First-principles data

monoclinic ordered Hf0.5Ti0.5Se2 in Pm | DFT-r2SCAN (remark: doubtful: it includes the strain energy of another functional's geometry) | E_rel (reference: P21/m ordering, 50% unlike pairs) -1.816 meV/atom
tetragonal Fe in I4/mmm, biaxially strained by +1% in the (001) plane | vdW-DF-C09 | magnetic moment 0.0 μ_B/atom [experiment: Fe (bct, I4/mmm): saturation moment per atom = 2.2 μB (40 K, 0.8 nm film on MgO(001), Au capped, polarised neutron reflection)]
rhombohedral BaNi2Mn2O8 in R-3 | PBE+U | magnetic moment 0.0 μ_B/atom
rhombohedral NaBiS2 in R-3m, biaxially strained by -1.6% in the (0001) plane | DFT-PBE (remark: doubtful) | hole eff. mass (directional harmonic avg.) 1.221 mₑ
orthorhombic TiVSiGe in Pmm2, biaxially strained by +2.4% in the (001) plane | DFT-PBE | DOS within ~0.2 eV of EF 0.639 states/eV per atom | E(ε) − E(0) 13.75 meV/atom | average of the two in-plane principal stresses (tension taken as positive) 6.237 GPa
trigonal HfSiC2 in P3m1 | PET-OMat-S (machine-learned potential) | stiffness matrix element C44 13.35 GPa | VRH Poisson's ratio 0.371
BaEu2SiO5 in I4/mcm | PBE+U | a 7.049 Å | lattice parameter c 11.07 Å
tetragonal ordered InTe0.6S0.4 in I4/mmm, -4.5% [100] uniaxial strain, lateral dimensions fixed | DFT-PBEsol | DOS within ~0.2 eV of EF 0.396 states/eV per atom | E(ε) − E(0) 13.13 meV/atom | uniaxial stress σ (positive in tension) -3.670 GPa